r2SCAN gives the (100) surface of Cs2IrCl4Br2 [I4/mmm] (7.4 Å film) an EA of 6.09 eV. PBEsol gives the tetragonal BeCu2I4 (101) surface [I-42m] (15.8 Å film) an EA of 2.69 eV. HSE06 predicts that a thin (10-10)-oriented layer of LiLaAg2P2 (about 15 Å thick (on the ordered crystal's own axes), with Au for the outermost Ag) has an EA of 3.16 eV. r2SCAN+D3(BJ) gives the (010) surface of Cd4HgSe2Te3 [R3m] (9.0 Å film) an EA of 4.04 eV. HSE06@PBE gives the orthorhombic Li2SiO3 (110) surface [Cmc21] (4.7 Å film) an EA of 1.47 eV. rev-vdW-DF2 gives the trigonal WMo2AlN4 (11-20) surface [P3m1] (5.9 Å film) an EA of 4.06 eV. HSE06@PBE predicts that the corundum-type Ga2O3 (0001) surface (6.7 Å film) has an EA of 3.47 eV. In the lab, Ga2O3 (C2/m) shows an electron affinity of 4 eV. r2SCAN predicts that the (100) surface of KGdTe4 [P4/nbm] (10.1 Å film) has an EA of 3.87 eV. r2SCAN+D3(BJ) gives the orthorhombic Rb2PdO2 (010) surface [Cmc21] (22.3 Å film) an EA of 1.27 eV. optB88-vdW predicts that a sheet of Hf2S3Se [Pm] (1 layer) (remark: doubtful) has an EA of 5.29 eV. LDA predicts that a neutral gallium vacancy (next to 1 In and 3 Te) in a sheet of In3Ga3STe5 (60-atom cell) (remark: doubtful) has an EA of 5.16 eV. r2SCAN gives the orthorhombic Li2O (010) surface [Pnma] (6.2 Å film) an EA of 1.00 eV. HSE06 gives the (010) surface of Ca2PF [Pmmn] (8.5 Å film) an EA of 1.60 eV. HISS gives the monoclinic Sr4SbBr5 (010) surface [C2/m] (6.9 Å film) an EA of 2.59 eV. r2SCAN predicts that the (110) surface of MgHfNi2Bi2 [I-42d] (4.4 Å film) has an EA of 3.70 eV. LDA gives the rhombohedral ScAgTe2 (11-20) surface [R3m] (4.2 Å film) an EA of 4.32 eV.